## ZrNbAl4 (space group P6/mmm)
r²SCAN results
remark: doubtful: the cell and its end members may not have kept one structure
energy of mixing from NbAl2 and ZrAl2 in the P6/mmm structure: 42.41 meV/atom